DFT results

Compound, Space group, Case, Functional, Remark, Result
wurtzite-stannite Ag₂GeS₄Zn(110), -, 10.2 Å thin film, r2SCAN+SOC, doubtful: it includes the strain energy of another functional's geometry, specific surface energy 0.25 J m⁻²
orthorhombic Ag₆Au₃NiRh₂, "Cmmm, No. 65", -, AM05, -, net spin moment 0.10 Bohr magnetons per atom
Bi3As5Se12, Pm, -, revTPSS, doubtful: it includes the strain energy of another functional's geometry, heat of formation -0.20 eV/atom
tetragonal MgSc₄Y₅(110), "P4/mmm, No. 123", 9.7 Å thin film, HISS, -, calculated band gap Eg 0.00 eV
monoclinic C₃GeSi₄, "Pm, No. 6", -, DFT-r2SCAN, -, density of states within about 0.4 eV of the Fermi energy 0.083 states/eV per atom
rhombohedral N₈Sc₃Ti₅, "R-3m, No. 166", "neutral titanium antisite on the scandium site, 32-atom host supercell, chemical potentials taken from the elemental phases", DFT (LDA), doubtful: it includes the strain energy of another functional's geometry, energy of formation 0.70 eV
Hf3PtS8, P2/m, -, MACE-MPA-0+D3(BJ) (machine-learned potential), -, Voigt–Reuss–Hill shear modulus 20.87 GPa; polycrystalline Young's modulus (Hill) 53.82 GPa; ν_VRH 0.289
NaGaSi, P63/mmc, "(11-20) surface, 4.1 Å film", DFT-HSE06, -, calculated band gap Eg 1.10 eV
Cs2PdTe2, Pbam, -, vdW-DF3-opt1, -, heat of formation -0.86 eV/atom
tetragonal Al₂SSe₂, "I4₁md, No. 109", "phosphorus substituting for sulfur, on 1 of 6 sublattice sites", optPBE-vdW, -, ΔE_sub 2.51 eV
cubic Be₃Mn₄O₁₂SSi₃, "P-43n, No. 218", -, DFT-r2SCAN, not the ground state, Voigt–Reuss–Hill shear modulus 46.96 GPa; polycrystalline Young's modulus (Hill) 125.3 GPa; C11 175.9 GPa; C12 100.5 GPa; C44 54.36 GPa; maximum site-projected spin moment 4.270 Bohr magnetons
tetragonal CoGe₂, "I4/mcm, No. 140", -, BLYP, -, density of states within about 0.2 eV of the Fermi energy 0.434 states/eV per atom